Simulation summary

According to r2SCAN+rVV10 with HSE06 band edges, the MgI₂(0001) (P3̄m1)/GaAs(111)B (F4̄3m) interface has a valence offset (film less substrate) of -2.58 eV and a conduction offset (film less substrate) of 0.256 eV.

According to r2SCAN+rVV10 with HSE06 band edges, the Ga₂O₃(0001) (R3̄c)/ZnGeO₃(0001) (R3̄) interface has a valence offset (film less substrate) of 0.409 eV and a conduction offset (film less substrate) of 0.580 eV.

At the r2SCAN+rVV10 with HSE06 band edges level, the MgAl₂O₄(110) (Fd3̄m)/CsPbBr₃(110) (Pm3̄m) interface shows a valence offset (film less substrate) of -3.43 eV and a conduction offset (film less substrate) of 2.82 eV.

At the r2SCAN+rVV10 with HSE06 band edges level, the GeTe(112̄0) (R3m)/Zn₂SnO₄(010) (Imma) [spinel (110)] interface shows a valence offset (film less substrate) of 2.88 eV and a conduction offset (film less substrate) of 0.774 eV.

At the r2SCAN+rVV10 with HSE06 band edges level, the GaP(110) (F4̄3m)/NdGaO₃(100) (Pnma) interface (remark: 4f levels left out) shows a valence offset (film less substrate) of 3.48 eV and a conduction offset (film less substrate) of 0.0197 eV.

According to r2SCAN+rVV10 with HSE06 band edges, Fm-3m BaF2(110) on F-43m BAs(110) has a valence offset (film less substrate) of -3.17 eV and a conduction offset (film less substrate) of 3.91 eV.

At the r2SCAN+rVV10 with HSE06 band edges level, the TiS₂(0001) (P3̄m1)/HfSiO₄(100) (I4₁/amd) interface shows a valence offset (film less substrate) of 2.74 eV and a conduction offset (film less substrate) of -3.94 eV.

According to r2SCAN+rVV10 with HSE06 band edges, the SiO₂(101) (I4̄2d)/SrAu₂O₄(110) (I4₁/a) interface has a valence offset (film less substrate) of -1.50 eV and a conduction offset (film less substrate) of 3.20 eV.

At the r2SCAN+rVV10 with HSE06 band edges level, the CaF₂(110) (Fm3̄m)/SrBi₂O₄(100) (C2/m) interface shows a valence offset (film less substrate) of -3.14 eV and a conduction offset (film less substrate) of 2.82 eV.

At the r2SCAN+rVV10 with HSE06 band edges level, the La₂Hf₂O₇(110) (Fd3̄m)/CuInS₂(110) (I4̄2d) interface shows a valence offset (film less substrate) of -2.70 eV and a conduction offset (film less substrate) of 2.02 eV.

According to r2SCAN+rVV10 with HSE06 band edges, the GaSe(0001) (P6̄m2)/Tm₂O₂S(0001) (P3̄m1) interface (remark: 4f levels left out) has a valence offset (film less substrate) of 0.0211 eV and a conduction offset (film less substrate) of -2.33 eV.

At the r2SCAN+rVV10 with HSE06 band edges level, the SrTiO₃(110) (Pm3̄m)/CeO₂(110) (Fm3̄m) interface shows a valence offset (film less substrate) of 0.0859 eV and a conduction offset (film less substrate) of -0.0561 eV.